{"formula": "GeS2", "sg": "I-42d", "case": "-1.5% biaxial strain in the (001) plane", "xc": "DFT-PBEsol", "lowest zone-center optical phonon frequency (negative if imaginary) [1/cm]": 90.14}
{"formula": "BaRu₂C₂", "sg": "I4/mmm", "xc": "LAK", "electronic density of states near the Fermi level (within about 0.2 eV) [states/eV per atom]": 0.449}
{"formula": "PbSO", "sg": "P21212", "xc": "GAM", "calculated band gap [eV]": 0.0}
{"formula": "LaNiSn", "sg": "P6₃/mmc", "xc": "DFT-r2SCAN", "remark": "doubtful: it relaxed to a cell whose proportions differ from the given one's by over 8%", "enthalpy of formation [eV per atom]": -0.6}
{"formula": "RhCdIn", "sg": "Imma", "xc": "DFT-PBEsol", "volume [Å3/atom]": 21}
{"formula": "BaPtBiO₆", "sg": "P312", "case": "uniaxial [11-20] strain of +1%, laterally clamped", "xc": "DFT-r2SCAN", "remark": "without LO-TO splitting", "highest-frequency Γ mode without LO–TO splitting [1/cm]": 633}
{"formula": "SnSi7", "sg": "R3m", "case": "-3% biaxial strain in the (0001) plane", "xc": "GFN1-xTB (tight binding)", "strain energy per atom [meV/atom]": 20.26, "mean in-plane stress σ_∥ (positive = tensile) [GPa]": -4.701}
{"formula": "Y₃Al₄Ge₂", "sg": "P-62m", "xc": "SevenNet-l3i5 (machine-learned potential)", "enthalpy of formation [eV per atom]": -0.7}